First-principles data

crystal & symmetry & functional & remark & enthalpy of formation [eV per atom] \\
\hline
ordered Cd$_{0.2}$Hg$_{0.4}$Zn$_{0.4}$S & #119 & LDA & doubtful: it includes the strain energy of another functional's geometry & -0.55 \\